DFT results

[r2SCAN+D3(BJ)-ATM] cubic CaO3Si perovskite [Pm-3m], point defect Re(Si), 1 in every 8 substituted: net spin moment of the cell = 3 μB, largest spin moment on one atom = 1.546 μB
[PBEsol] orthorhombic O4Pb3 [Pbam], point defect Br(Pb) (site 2 of 2), 1 in every 12 substituted (remark: doubtful: the moment doesn't fit the electron count, so bands are partly filled on this k-mesh): net spin moment of the cell = 0.898 μB, largest spin moment on one atom = 0.136 μB
[SCAN+rVV10] ZnN6 [C2], neutral N vacancy (site 8 of 8), 42-atom cell: net spin moment of the cell = 0.999 μB, largest spin moment on one atom = 0.294 μB
[optB88-vdW] monoclinic FeNaO2 [Pc], point defect Sn(Fe), 1 in every 8 substituted: net spin moment of the cell = 4 μB, largest spin moment on one atom = 3.622 μB
[mBEEF] thortveitite-type Ge2In2O7 [C2/m], point defect Pt(In), 1 in every 6 substituted: net spin moment of the cell = 1 μB, largest spin moment on one atom = 0.630 μB
[HISS] trigonal GaMn8Zr3 [P3m1], neutral point defect V(Zr) (next to 12 Mn and 4 Zr), 36-atom simulation cell (remark: doubtful): net spin moment of the cell = 73.92 μB
[PBEsol] rhombohedral La2NiO6Ti [R-3], neutral point defect Ni(La), 30-atom simulation cell (remark: not the ground state; doubtful: the cell isn't fully relaxed): net spin moment of the cell = 7 μB, largest spin moment on one atom = 1.510 μB
[PBEsol] rhombohedral CuF6Rh [R-3], neutral point defect Rh(Cu), 32-atom simulation cell: net spin moment of the cell = 6 μB, largest spin moment on one atom = 0.775 μB
[AK13] trigonal Na6OTe2 [P-3m1], neutral point defect Cu(i), 27-atom simulation cell: net spin moment of the cell = 1 μB, largest spin moment on one atom = 0.279 μB
[PBEsol] ilmenite NiTiO3 [R-3], Bi substituting for Ti, 12.5% Bi (remark: not the ground state): net spin moment of the cell = 15.02 μB, largest spin moment on one atom = 1.495 μB
[AM05] triclinic As5GaIn5N [P1], neutral point defect V(As) (site 4 of 5), 24-atom simulation cell (remark: doubtful): net spin moment of the cell = 0.074 μB, largest spin moment on one atom = 0.012 μB
[r2SCAN] orthorhombic As2Cr [Pnn2], neutral point defect Cu(i), 36-atom simulation cell (remark: doubtful): net spin moment of the cell = 0.434 μB, largest spin moment on one atom = 2.644 μB